| Crystal | Space group | Functional | Electron effective mass [m_e] |
|---|---|---|---|
| monoclinic Li3VO4·8H2O | Pc | r2SCAN+rVV10 | 19.00 |
| orthorhombic GeO2 | Pbcn | r2SCAN | 0.27 |
| C10H8CoN6O4S2 | P-1 | r2SCAN+rVV10 | 2.20 |
| trigonal BiCr2O8Tl | P-3 | r2SCAN | 1.60 |
| orthorhombic F4K2OTe | Cmcm | r2SCAN | 1.90 |
| monoclinic F8HgNa2Pb | P2/m | r2SCAN | 0.88 |
| cubic LaO6Ra2Ru | Fm-3m | r2SCAN | 1.00 |
| tetragonal B2H8Mg | P42nm | r2SCAN | 0.62 |
| monoclinic Ag4AlS8Y3 | C2/m | r2SCAN+rVV10 | 0.45 |
| Cu2MnBr8 | P-1 | r2SCAN+U+rVV10 | 3.00 |
| orthorhombic H4Rb2Zn | Pnma | r2SCAN | 0.61 |
| Cs2AgNbO4 | I-4 | r2SCAN | 0.65 |
| monoclinic ordered Ba0.5Sr0.25Ca0.25O | P2/m | r2SCAN | 0.57 |
| Rb3Mn2Br2Cl5 | I4/mmm | r2SCAN+U+rVV10 | 1.60 |
| tetragonal O5PV | P4/nmm | r2SCAN+rVV10 | 2.60 |
| orthorhombic Bi2O5Te | Aem2 | r2SCAN+rVV10 | 0.84 |